Computed values

Calculations on the band of the antisymmetric N-H stretch of weakly hydrogen-bonded NH2 bonded to Hf and Si (one mode per cell) at the reacting site after the step N-Hf(NH2)(NEtMe)2* + NH3 → N-Hf(NH2)2(NEtMe)* + HNEtMe (earlier: Hf(NEtMe)4 binds at N-H and loses NEtMe as HNEtMe, then NH3 replaces the grafted group's NEtMe with NH2, releasing HNEtMe) on β-Si3N4(0001) surface terminated with 6.0 NH2 and 6.0 NH per nm² (cell area 1.5 nm²) with r2SCAN+rVV10 (remark: not checked against measurements; the product may have lower forms) yield an out-of-plane IR intensity per cell of 0.3 km/mol.
Calculations on Co substituting for C in 3C-SiC (space group F-43m) (charge state +2, 1 unpaired electron, off-center Co, resembling a vacancy-interstitial pair, phonon-carrier scattering neglected, defect concentration 1×10²⁰ cm⁻³, 300 K, RTA) with r2SCAN + T-matrix and Boltzmann transport (remark: this method missed its lab check on dopants that give free carriers; the defect's scattering is probably a little low; leaves out scattering by the defect's spin or reorientation; may not be converged in the phonon mesh; rough, as a distortion around the defect is nearly unstable) yield a phonon frequency at 50% cumulative lattice thermal conductivity of 1.9 THz and a MFP below which phonons contribute 50% of the lattice thermal conductivity of 900 nm.
With RPBE on r2SCAN geometries, we obtain for Ga substituting for N in Ta2N (space group P-31m) (lowest-energy inequivalent site) (remark: not checked against measurements) a defect formation energy of dissolved Ga, chemical potentials set by bulk Ga and N2 of 5.85 eV.
With PBE0-D3(BJ)/SMD//B3LYP-D4, we obtain for the aqueous cleavage of the Si-O bond of Si(OH)2-O in the ring Si(OH)2O(SiH2O)4 (a cluster model of SiO2) by two HF (3 further explicit waters, etchant at 1 mol/L, its parts already together, associative path) (remark: this method missed its lab check; the change with temperature is unreliable) a log10(k_Eyring/s⁻¹) per bond at 80 °C with 1 mol/L pre-associated etchant of 3.2.
With ωB97M-V/SMD//B3LYP-D4 with no outer waters, we obtain for the aqueous conversion of [Sn(C2O4)2(H2O)2] (octahedral, singlet, ligand bound by 4 carboxyl O) to [Sn(C2O4)2(H2O)3] (pentagonal bipyramidal, singlet, ligand bound by 4 carboxyl O) (balanced by liquid water; ligand, in any protonation state: oxalate) (remark: not checked against measurements) a standard Gibbs energy change at 25 °C of 10.9 kJ/mol.
With r2SCAN with HSE06 band edges, we obtain for Fe on Li's site in ferroelectric LiNbO3 (space group R3c) (remark: a further charge may be stable; this method missed its lab check) a lowest thermodynamically stable charge state of -1 e.
With r2SCAN+rVV10 on rev-vdW-DF2 geometries, we obtain for an ordered monolayer of the phosphonic acid C12H27O3P (R-PO(OH)2 → RPO3* + H2, R = dodecyl) on bare Al(111) surface (3.63 molecules/nm², 1 per cell) (remark: not checked against measurements; a thicker slab binds a little more weakly) an average reaction energy per adsorbate (uncoated surface and gas as reference, negative = favourable) of -4.21 eV.
With r2SCAN+rVV10, we obtain for Ru5 on F-terminated α-Al2O3(0001) (bridging F density 15.3 nm⁻²) (energetically best mounded or standing shape) a minimum Ru-Ru interatomic distance in the cluster of 2.24 Å, a distance to the nearest surface F atom of 2.60 Å, a total Bader charge of the cluster of 0.07 e, a net spin magnetization of the cluster by Hirshfeld partitioning of 0.1 Bohr magnetons and a cluster–support adhesion energy, E_adh (gas-phase cluster fixed in the adsorbed geometry as reference, positive for binding) of 0.72 eV.
Calculations on Ge substituting for Zr paired with an O vacancy in monoclinic ZrO2 (charge +1, spin 1/2, on the O site with 3 Zr at a mean 2.09 Å, about C1 symmetry, nucleus: O with 1 Ge at 1.87 Å and 3 Zr at 2.19 to 2.34 Å, 1.87 Å from the atom with the most spin) with hybrid DFT (HSE06) (remark: this charge is never the stable one) yield a p-orbital spin population in the atom's PAW sphere of 0.018 electrons.
With PBEsol on r2SCAN+rVV10 geometries, we obtain for an isolated slab with 6 metal-atom layers built from bulk antipolar Pbca HfO2 in the (001) orientation (orientation indexed to a 10.0 × 5.2 × 5.0 Å cell, clean slab, 1 substitutional Ti at Hf sites in each 52 Å² lateral cell, dopants one cation layer below the surface) (remark: the same calculation in r2SCAN+rVV10 missed its lab check) an E_segr relative to Ti in the middle of the slab (negative means segregation is preferred) of -0.033 eV per Ti.
With DFT (r2SCAN), we obtain for an interstitial O2 molecule in amorphous In-Ga oxide (In:Ga = 1:5) (at a site beside a void where it rests at charge 0 as a triplet O2 molecule, with O bonded to no metal, and O bonded to no metal, Fermi level at the conduction band minimum, against O2 gas) (remark: a learned potential made the glass; not checked against measurements, and a related check on crystals missed; without dispersion; one site in one model) a ΔEf (charge 0) of 0.18 eV, a ΔEf (charge -1) of -0.77 eV and a ΔEf (charge -2) of -1.27 eV.
With HSE06 on r2SCAN+rVV10 geometries, we obtain for (Mg, Si) co-doped layered hexagonal AlN with 16.7% Mg and 16.7% Si on the cation sites, layers held flat (wz (0001) in-plane lattice, ε∥ = 0%, 1 SQS, Al32Mg8Si8N48) (remark: not checked against measurements) an energy of the highest occupied state measured from the wurtzite film's, with the anions as the common reference of 0.71 eV and an anion-aligned CBM shift from the wurtzite film of 0.72 eV.
Calculations on an O atom (bonded to 2 In, 1 Ga and 1 Zn; 3.01 Å from the defect) at an O vacancy holding one H (charge -1; as H on metal; the missing O was bonded to 2 In and 1 Ga; nearest metals Ga at 1.7 Å, In at 1.8 Å, In at 2.2 Å, Ga at 3.1 Å and Ga at 3.4 Å) in amorphous indium gallium zinc oxide with an atomic ratio of In:Ga:Zn = 3:2:1 with LAK on r2SCAN geometries (remark: such values missed their lab check; a learned potential made the glass; it may ionize in a larger cell; metals trap two of the electrons, and in HSE06 such forms are almost never as stable as charge +1) yield a ¹⁷O QCC (C_Q) of -2.73 MHz.
Calculations on Ru(Me-amd)2(CO)2 adsorbed on Ru(0001) precovered with 1.9 Me-amd per nm² (1.59 nm² cell, Me-amd: N,N'-dimethylacetamidinate) with RPBE//rev-vdW-DF2 (remark: the same calculation in rev-vdW-DF2 missed its lab check on clean surfaces) yield an adsorption energy, with more negative values meaning stronger binding of 1.78 eV and an E_ads − E_ads(clean surface), positive if weaker of 2.57 eV.
With B3LYP-D4/C-PCM, we obtain for the first-formed intermediate of the etch step in which aqueous OH⁻ breaks the Si-N linkage of the silicon nitride model compound SiF3-NHSiH3 (2 further explicit waters, etchant at 1 mol/L, associative path; at this point: adduct) a Si-N bond distance (bond to the leaving group) of 1.737 Å, a Si-O bond length (entering group) of 1.684 Å and a ∠(new bond, bond to LG) of 125 deg.
Calculations on a C atom (bonded to 2 H and C, and to Pt of the surface; one of 2 alike) of intact adsorbed C2H4 on clean Pt(111) surface (surface concentration Γ = 0.94 nm⁻²) with PBEsol ΔSCF on r2SCAN+rVV10 geometries yield an EB(C 1s) (EF = 0, calibrated to one experimental line) of 283.40 eV.
With hybrid DFT (HSE06), we obtain for oxygen interstitial close to the amorphous Al2O3/amorphous InGa3Zn2O8 interface (site 2.2 Å deep on the a-InGa3Zn2O8 side of interface 1, coordination 1 Al + 1 In + 1 Zn for q = +2, 2 Al + 1 Ga + 1 Zn for q = -2) (remark: one site in one model; a metastable level; the defect moves or rebonds away from this site; not converged with the cell's size; its depth differs with its charge; this method missed its lab check) an ε(-1/-2) − E_VBM, a-InGa3Zn2O8 of 1.02 eV, a CTL (-1/-2) depth below the a-InGa3Zn2O8 CBM of 1.84 eV, an ε(-1/-2) − E_VBM, a-Al2O3 of 0.77 eV and a CTL (-1/-2) depth below the a-Al2O3 CBM of 4.67 eV.
Calculations on Zr substituting for Ga paired with a Ga vacancy in β-Ga2O3 (Ga site of CN 4 (mean Ga–O 1.84 Å) plus Ga site of CN 6 (mean Ga–O 2.00 Å), net spin 1 μB at charge -1, 0 μB at charge -2, metastable at charges -1 and -2) with DD-r2SCAN (remark: one charge is never the lowest (negative U); such values missed their lab check) yield a vertical emission energy for radiative electron capture at charge state -1 of 1.23 eV and a vertical absorption energy for exciting an electron from the defect at charge -2 to the conduction band of 3.94 eV.
With rev-vdW-DF2, we obtain for Mo(PF3)5 adsorbed on Si-terminated Mo5Si3(110) (remark: this method missed its lab check) a formation energy w.r.t. Mo(s) + HF(g) + PH3(g) + H2(g) of -10.16 eV.
With transition-state theory on HSE06-D3(BJ)//r2SCAN+rVV10, we obtain for the ligand transfer F* + SiHCl(CH3)2 → Cl* + SiHF(CH3)2, which hands Cl to a top Zr atom (originally bonded to 6 F) on amorphous ZrF4 (1.39 nm² cell) (remark: r2SCAN+rVV10 missed its lab check on barriers; one site of one small amorphous model) a base-10 logarithm of the forward rate per unoccupied site in s⁻¹, from the gas at 1 Torr, 150 °C of -1.4, a base-10 logarithm of the forward rate per unoccupied site in s⁻¹, from the gas at 1 Torr, 250 °C of -1.1, a base-10 logarithm of the forward rate per unoccupied site in s⁻¹, from the gas at 1 Torr, 350 °C of -0.9, a base-10 logarithm of the forward rate constant in s⁻¹ at 150 °C, with the adsorbed state as the initial state of 2.5, a base-10 logarithm of the forward rate constant in s⁻¹ at 250 °C, with the adsorbed state as the initial state of 4.3 and a base-10 logarithm of the forward rate constant in s⁻¹ at 350 °C, with the adsorbed state as the initial state of 5.6.
Calculations on the etch step *AsH2 + *AsH → *As + AsH3(g) (AsH3 forming from AsH2 and a neighbouring AsH; once the site has reacted with 3 HF) on GaAs(110) (clean surface) (1.35 nm² surface cell) with rev-vdW-DF2//r2SCAN+rVV10 (remark: not checked against measurements; a higher saddle may lie on the way; the initial surface may have a lower form; the reference surface relaxed to a lower form; the saddle covers only a later part of the step) yield a forward barrier height ΔE‡ of 1.39 eV.
With HSE06 ΔSCF, we obtain for an N atom (bonded to 2 Si at 1.66 to 1.71 Å with an angle of 151°; 2.8 Å from the defect's centre; 1.4 Å into the amorphous Si3N4 from the interface at the N face (000-1) of Al0.25Ga0.75N) at an N dangling bond (backed by two Ga and one Al) (charge -1; 0.7 Å into the Al0.25Ga0.75N from the interface at the N face (000-1) of Al0.25Ga0.75N) in a stack of Al0.25Ga0.75N/Si3N4 heterostructure formed on the polar surfaces of Al0.25Ga0.75N (remark: atoms' shifts narrowly missed their lab check; one small model of the interface; the defect has rebonded away from its first site; includes this model's interface dipole) a N 1s core-level shift relative to the mean binding energy inside defect-free Al0.25Ga0.75N of -1.80 eV.
With r2SCAN on r2SCAN+rVV10 geometries, we obtain for an interstitial proton bonded to nitrogen at a (21-30)-oriented 180° domain wall of wurtzite AlN (IDB* inversion domain boundary, kinks every 2½ unit cells, wall step by motion of these kinks, defect charge +1, 1 defect per 123 Å² of wall) (remark: not checked against measurements; a lower path may be missing; uncorrected for its images' field, which can attract the wall) a barrier to the wall stepping through the defect in the more favourable direction of 0.993 eV, an energy barrier for the domain wall to step through the defect in the harder direction of 0.994 eV, a highest overall energy barrier for domain-wall motion past the defect in the easier direction of 2.045 eV and an overall energy barrier for the domain wall to pass the defect, harder direction of 2.111 eV.
With rev-vdW-DF2, we obtain for N_ad on the (110) face of Cu (nitrogen in the energetically favored site, area density 1.8 nm⁻²) a Δz of N from the topmost clean-surface atoms (positive outward) of 0.54 Å, a shortest N–Cu distance of 1.97 Å and an atoms-in-molecules (AIM) charge of nitrogen of -1.04 e.